1. ilmenite ZnSnO3, point defect N(O), at the chemical potential limit most favorable to the defect: r²SCAN with HSE06 band edges charge-state +3 formation energy (EF at the VB maximum) 0.06 eV, charge-state +2 formation energy (EF at the VB maximum) 1.05 eV, charge-state +1 formation energy (EF at the VB maximum) 1.74 eV, charge-state 0 formation energy (EF at the VB maximum) 2.87 eV, charge-state -1 formation energy (EF at the VB maximum) 5.16 eV
2. monoclinic YCuSe2 (P2/m, #10), point defect Cu(i), at the chemical potential limit most favorable to the defect: r²SCAN with HSE06 band edges charge-state +1 formation energy (EF at the VB maximum) -0.30 eV, charge-state 0 formation energy (EF at the VB maximum) 1.28 eV
3. orthorhombic PtSiSb (Pbca, #61), point defect V(Si), at the chemical potential limit most favorable to the defect: r²SCAN with HSE06 band edges charge-state 0 formation energy (EF at the VB maximum) 2.42 eV, charge-state -1 formation energy (EF at the VB maximum) 2.75 eV, charge-state -2 formation energy (EF at the VB maximum) 3.23 eV
4. orthorhombic BaLaAgSe2S (Cmcm, #63), point defect Zr(La), at the chemical potential limit most favorable to the defect: r²SCAN+rVV10 with HSE06 band edges (remark: further charges may be stable) charge-state +1 formation energy (EF at the VB maximum) -0.43 eV, charge-state 0 formation energy (EF at the VB maximum) 1.37 eV, charge-state -1 formation energy (EF at the VB maximum) 4.16 eV
5. 4H-SiC, point defect Ga(Si), Wyckoff position 2b at (1/3, 2/3, 0.25), growth conditions that minimize the defect formation energy: r²SCAN with HSE06 band edges (remark: further charges may be stable) charge-state 0 formation energy (EF at the VB maximum) 2.38 eV, charge-state -1 formation energy (EF at the VB maximum) 2.75 eV
6. triclinic AuPS4 (P-1, #2), point defect Li(i), at the chemical potential limit most favorable to the defect: r²SCAN+rVV10 with HSE06 band edges (remark: further charges may be stable) charge-state +1 formation energy (EF at the VB maximum) -0.27 eV, charge-state -3 formation energy (EF at the VB maximum) 7.06 eV
7. trigonal CdZnSe2 (P3m1, #156), point defect Li(Zn), at the chemical potential limit most favorable to the defect: r²SCAN+rVV10 with HSE06 band edges charge-state 0 formation energy (EF at the VB maximum) 0.74 eV, charge-state -1 formation energy (EF at the VB maximum) 0.85 eV
8. monoclinic Sc4SeS5 (C2/m, #12), point defect F(Se), at the chemical potential limit most favorable to the defect: r²SCAN with HSE06 band edges charge-state +1 formation energy (EF at the VB maximum) 0.12 eV, charge-state 0 formation energy (EF at the VB maximum) 1.09 eV
9. PKU-5 (Al4B6O15), interstitial B, in the growth that favours it most: r²SCAN with HSE06 band edges (remark: further charges may be stable) charge-state 0 formation energy (EF at the VB maximum) 3.69 eV, charge-state -1 formation energy (EF at the VB maximum) 8.50 eV, charge-state -2 formation energy (EF at the VB maximum) 15.58 eV, charge-state -3 formation energy (EF at the VB maximum) 22.50 eV
10. wurtzite AlAs, point defect Eu(Al), at the chemical potential limit most favorable to the defect: r²SCAN with HSE06 band edges charge-state +2 formation energy (EF at the VB maximum) 2.83 eV, charge-state +1 formation energy (EF at the VB maximum) 2.31 eV, charge-state 0 formation energy (EF at the VB maximum) 2.21 eV, charge-state -1 formation energy (EF at the VB maximum) 3.17 eV, charge-state -2 formation energy (EF at the VB maximum) 6.15 eV
11. tetragonal Ga2SiSe (I-42d, #122), point defect H(i), at the chemical potential limit most favorable to the defect: r²SCAN with HSE06 band edges charge-state +1 formation energy (EF at the VB maximum) 0.75 eV, charge-state -1 formation energy (EF at the VB maximum) 2.84 eV
12. tetragonal Sr2CuGaO3S (P4/nmm, #129), point defect V(Ga), at the chemical potential limit most favorable to the defect: r²SCAN with HSE06 band edges (remark: further charges may be stable) charge-state -3 formation energy (EF at the VB maximum) 4.89 eV
13. hexagonal Sc2O2S (P63/mmc, #194), point defect Mg(Sc), at the chemical potential limit most favorable to the defect: r²SCAN with HSE06 band edges charge-state 0 formation energy (EF at the VB maximum) 1.64 eV, charge-state -1 formation energy (EF at the VB maximum) 1.70 eV
14. rhombohedral Cd4Te3Se (R3m, #160), point defect V(Cd), Wyckoff position 3a at (0, 0, 0.49), chemical potentials most favourable to the defect: r²SCAN+rVV10 with HSE06 band edges charge-state +4 formation energy (EF at the VB maximum) 2.63 eV, charge-state +3 formation energy (EF at the VB maximum) 2.08 eV, charge-state +2 formation energy (EF at the VB maximum) 1.88 eV, charge-state +1 formation energy (EF at the VB maximum) 2.09 eV, charge-state 0 formation energy (EF at the VB maximum) 1.74 eV, charge-state -1 formation energy (EF at the VB maximum) 2.06 eV
15. BiZn2VO6 (P-1), Tb on Bi's site, in the growth that favours it most: r²SCAN with HSE06 band edges charge-state +2 formation energy (EF at the VB maximum) 0.29 eV, charge-state +1 formation energy (EF at the VB maximum) 0.26 eV, charge-state 0 formation energy (EF at the VB maximum) 1.10 eV
16. orthorhombic Cu2GeS3 (Imm2, #44), point defect Ge(S), 2b site (0, 0.5, 0.26), under growth conditions most favorable to the defect: r²SCAN with HSE06 band edges (remark: further charges may be stable) charge-state 0 formation energy (EF at the VB maximum) 0.75 eV, charge-state -1 formation energy (EF at the VB maximum) 1.58 eV, charge-state -2 formation energy (EF at the VB maximum) 2.68 eV